Calculated properties

| formula | space group | case | functional | remark | result | observed |
|---|---|---|---|---|---|---|
| LiCu$_{3}$TiTe$_{4}$ | P$\bar{4}$3m | (111) biaxial strain, ε = +1.5% | HLE16 | - | mean electronic dielectric constant ε$_{∞}$ 6.899; n$_{∞}$ (orientational average) 2.627 | - |
| IrRhP$_{2}$S$_{2}$ | P2$_{1}$ | - | PBEsol | - | mean electronic dielectric constant ε$_{∞}$ 15.77; n$_{∞}$ (orientational average) 3.972 | - |
| Sr$_{2}$Hf$_{3}$O$_{8}$ | C2/m | - | r²SCAN | - | mean electronic dielectric constant ε$_{∞}$ 3.534; n$_{∞}$ (orientational average) 1.880 | - |
| ordered LiMgSb$_{0.5}$P$_{0.5}$ | P4mm | - | PBEsol | doubtful | mean electronic dielectric constant ε$_{∞}$ 9.293; n$_{∞}$ (orientational average) 3.048 | - |
| ordered Ga$_{0.2}$Al$_{0.8}$As$_{0.8}$Sb$_{0.2}$ | I$\bar{4}$m2 | - | PBEsol | doubtful | mean electronic dielectric constant ε$_{∞}$ 10.97; n$_{∞}$ (orientational average) 3.313 | - |
| ordered Al$_{0.25}$In$_{0.25}$Ga$_{0.5}$OF | Amm2 | - | r²SCAN | - | mean electronic dielectric constant ε$_{∞}$ 2.888; n$_{∞}$ (orientational average) 1.700 | - |
| ordered ZrRhAs$_{0.75}$P$_{0.25}$ | P$\bar{4}$3m | - | PBEsol | - | mean electronic dielectric constant ε$_{∞}$ 16.58; n$_{∞}$ (orientational average) 4.071; Δn (n$_{e}$ − n$_{o}$) 0.000 | - |
| Sr2AlNbO6 | P4/mmm | - | PBEsol | doubtful | mean electronic dielectric constant ε$_{∞}$ 4.963; n$_{∞}$ (orientational average) 2.228 | - |
| Ba$_{2}$Ca$_{4}$SeS$_{5}$ | C2/m | - | PBEsol | - | mean electronic dielectric constant ε$_{∞}$ 5.263; n$_{∞}$ (orientational average) 2.294 | - |
| ordered MgSnSe$_{1.5}$Te$_{0.5}$ | Cm | -3% biaxial strain parallel to (100), zero out-of-plane strain | r²SCAN | doubtful | mean electronic dielectric constant ε$_{∞}$ 15.55; n$_{∞}$ (orientational average) 3.943 | - |
| calcium metaniobate | C2/m | - | PBEsol | - | mean electronic dielectric constant ε$_{∞}$ 4.290; n$_{∞}$ (orientational average) 2.071 | CaNb2O6 (fersmite, Pbcn): refractive index 2.1 (single crystal, middle principal value) |
| Cs$_{2}$SeCl$_{4}$Br$_{2}$ | I4/mmm | - | LDA | - | mean electronic dielectric constant ε$_{∞}$ 3.717; n$_{∞}$ (orientational average) 1.928; Δn (n$_{e}$ − n$_{o}$) 0.106 | - |